DFT results

At the r2SCAN meta-GGA level, CsBiSiO4 (P21/m) shows an energy above hull of 22 meV/atom, a cohesive energy of 4.92 eV/atom, a density of 5.41 g/cm³ and a formation energy with spin-orbit coupling of -2.137 eV/atom.